{"compound": "Sr2Pd3Au3Ga2", "space_group": "C2/m", "method": "HSE06", "remark": "doubtful: it includes the strain energy of another functional's geometry", "enthalpy of mixing ΔH_mix from the P4/nmm end members SrAu3Ga and SrPd3Ga [meV atom⁻¹]": -8.351}